Computed values

hafnium tungsten titanium oxide HfW₂TiO₈ (Imm2, no. 44), (010) facet, d_slab = 10.2 Å / HSE / mean density of states in a window of roughly ±0.2 eV centred on E_F: 0.248 states/eV per atom
Mg₆Zn₃HgS₂Te₈ (Cm, no. 8) / PET-MAD-S 1.6+D3(BJ) (machine-learned potential) / Hill shear modulus: 15.78 GPa / VRH-averaged elastic modulus E: 42.01 GPa / maximum zone-centre vibrational frequency of the computational cell: 379.7 cm-1 / excess enthalpy over a mechanical mixture of R3m Mg₃Zn₂STe₄ and R3m Mg₃Hg₂STe₄: -3.362 meV atom⁻¹ / Hill-averaged Poisson ratio: 0.332 / v_L (polycrystal): 3.703 km/s
intermetallic NiAgCu₂ (100) (I4/mmm, no. 139), d_slab = 3.7 Å / GGA-PBEsol / surface energy γ: 1.6 J/m²
Ba₂N₂F (010) (C2/c, no. 15), d_slab = 6.2 Å / r2SCAN+SOC (remark: doubtful: it includes the strain energy of another functional's geometry) / surface energy γ: 0.6 J/m²